Simulation summary

We ran DD-PBE0 on HSE06 geometries on In replacing Al (In_Al) in alpha-Al2O3 (q = +1, S = 1/2, approximately C1 symmetry) and found that its net spin on all the Al atoms is -0.03 electrons, its net spin on all the In atoms is 0.00 electrons and its net spin on all the O atoms is 1.02 electrons.
When P replacing N (P_N) in 2H-AlN (q = +3, S = 1/2, approximately C1 symmetry) is calculated with DD-PBE0 on HSE06 geometries (remark: a lower, rearranged state exists), the net spin on all the Al atoms is 0.14 electrons, the net spin on all the N atoms is 0.33 electrons and the net spin on all the P atoms is 0.53 electrons.